MACE-MPA-0 (machine-learned potential) run on Ca₂AlSbO₆ [Fm3̄m] finished: ΔH_f = -2.62 eV per atom
GGA-PBEsol run on BaMoSbO₆ [P312] finished: ΔH_f = -2.07 eV per atom